First-principles data

VASP (PBE) gives the negatively charged NV center in cubic SiC strained by (+2%, −2%, 0%) a spin-Hamiltonian parameter D of 1682 MHz and a rhombic zero-field splitting parameter E of 86.5 MHz.

VASP (PBE) predicts that NV⁻ in diamond with side Si and back Si at (+1, +1, +0.5)% strain has a spin-Hamiltonian parameter D of 2886 MHz, a rhombic zero-field splitting parameter E of 612 MHz and a ¹³C isotropic hyperfine constant a at the C1 site of 137 MHz.